Calculated properties

crystal  case  theory  remark  result
freestanding ZrO$_{2}$ membrane with (011) faces and 12 cation layers, derived from the monoclinic P21/c polymorph  clean surface  r2SCAN+rVV10  not checked against measurements  distance between cation planes 1 and 2, counting inward from the surface (average of top and bottom faces) 1.287 Å; distance between cation planes 2 and 3, counting inward from the surface (average of top and bottom faces) 2.271 Å; distance between cation planes 3 and 4, counting inward from the surface (average of top and bottom faces) 1.508 Å; distance between cation planes 4 and 5, counting inward from the surface (average of top and bottom faces) 2.165 Å; distance between cation planes 5 and 6, counting inward from the surface (average of top and bottom faces) 1.541 Å; distance between cation planes 6 and 7, counting inward from the surface (average of top and bottom faces) 2.151 Å
freestanding (001)-oriented antipolar Pbca Hf$_{0.5}$Zr$_{0.5}$O$_{2}$ thin film with a thickness of 8 cation layers  Miller indices referred to a 10.0 × 5.2 × 5.1 Å cell, alternating Hf and Zr planes, clean surface  r2SCAN+rVV10  not checked against measurements  distance between cation planes 1 and 2, counting inward from the surface (average of top and bottom faces) 2.492 Å; distance between cation planes 2 and 3, counting inward from the surface (average of top and bottom faces) 2.534 Å; distance between cation planes 3 and 4, counting inward from the surface (average of top and bottom faces) 2.532 Å; distance between cation planes 4 and 5, counting inward from the surface (average of top and bottom faces) 2.532 Å
a free-standing (010) film of 6 cation layers cut from polar orthorhombic (Pca21) HfO2  polar axis c, with 3 H2O taken up on each face per 26 Å² cell  r2SCAN+rVV10  not checked against measurements; some molecules are loosely bound and turn easily; sensitive to the arrangement of H  interlayer separation Δz between cation planes 1 and 2 (plane 1 on the higher-vacuum-level side) 2.291 Å; interlayer separation Δz between cation planes 2 and 3 (plane 1 on the higher-vacuum-level side) 2.686 Å; interlayer separation Δz between cation planes 3 and 4 (plane 1 on the higher-vacuum-level side) 2.321 Å; interlayer separation Δz between cation planes 4 and 5 (plane 1 on the higher-vacuum-level side) 2.686 Å; interlayer separation Δz between cation planes 5 and 6 (plane 1 on the higher-vacuum-level side) 2.291 Å
free-standing (110) film of 8 cation layers cut from zinc blende (F-43m) AlN  clean slab, indexed to a 4.4 × 4.4 × 4.4 Å bulk cell  r2SCAN+rVV10  not checked against measurements  distance between cation planes 1 and 2, counting inward from the surface (average of top and bottom faces) 1.303 Å; distance between cation planes 2 and 3, counting inward from the surface (average of top and bottom faces) 1.603 Å; distance between cation planes 3 and 4, counting inward from the surface (average of top and bottom faces) 1.525 Å; distance between cation planes 4 and 5, counting inward from the surface (average of top and bottom faces) 1.553 Å
a free-standing (100) film of 6 cation layers cut from cubic (fluorite, Fm-3m) CeO2  with 3 H2O taken up on each face per 29 Å² cell  r2SCAN+rVV10  not checked against measurements; some molecules are loosely bound and turn easily; sensitive to the arrangement of H  interlayer separation Δz between cation planes 1 and 2 (plane 1 on the higher-vacuum-level side) 2.713 Å; interlayer separation Δz between cation planes 2 and 3 (plane 1 on the higher-vacuum-level side) 2.713 Å; interlayer separation Δz between cation planes 3 and 4 (plane 1 on the higher-vacuum-level side) 2.713 Å; interlayer separation Δz between cation planes 4 and 5 (plane 1 on the higher-vacuum-level side) 2.713 Å; interlayer separation Δz between cation planes 5 and 6 (plane 1 on the higher-vacuum-level side) 2.713 Å
self-standing TiO$_{2}$(001) film of 6 cationic layers derived from the bulk brookite structure  planes indexed using lattice constants 9.2, 5.4, 5.1 Å, surface oxygen replaced by NH, 2 on each face of the 50 Å² cell  r2SCAN+rVV10  not checked against measurements  distance between cation planes 1 and 2, counting inward from the surface (average of top and bottom faces) 2.429 Å; distance between cation planes 2 and 3, counting inward from the surface (average of top and bottom faces) 2.580 Å; distance between cation planes 3 and 4, counting inward from the surface (average of top and bottom faces) 2.548 Å
a free-standing (0001) film of 8 cation layers cut from α (corundum, R-3c) Al2O3  indexed on a 4.8 × 4.8 × 13.0 Å cell, with 1 × (O added as a peroxide) on each face per 20 Å² cell  r2SCAN+rVV10  not checked against measurements  distance between cation planes 1 and 2, counting inward from the surface (average of top and bottom faces) 1.908 Å; distance between cation planes 2 and 3, counting inward from the surface (average of top and bottom faces) 2.232 Å; distance between cation planes 3 and 4, counting inward from the surface (average of top and bottom faces) 2.160 Å; distance between cation planes 4 and 5, counting inward from the surface (average of top and bottom faces) 2.157 Å